DFT results

Task: estimate the r2SCAN result for the 121Sb Mössbauer spectrum of ScHf2Sb (Cmcm).
Answer: δ(Sb) relative to InSb 2.09 mm/s, Sb quadrupole coupling constant 0.28 mm/s, electric field gradient (EFG) Vzz at antimony nuclei -0.65 ×10²¹ V/m² and EFG asymmetry parameter η at the Sb site 0.00